## SiH3CH3 adsorbed on Si-terminated ZrSi2(021) (axes c < a < b)
rev-vdW-DF2 results
shortest bond from adsorbate H to surface Zr: 2.11 Å
C-H bond length within the adsorbate: 1.10 Å
C-Si bond length within the adsorbate: 1.87 Å
longest Si-H bond length within the adsorbate: 1.53 Å

## adsorption system of GeH4 on hydroxylated ZrO2(-111) (monoclinic phase), 4.5 bridging OH nm^-2, undissociated, 0.75 molecules/nm²
r2SCAN+rVV10 results
shortest bond from adsorbate H to surface Zr: 2.48 Å
largest change in Ge-H bond length on adsorption: 0.014 Å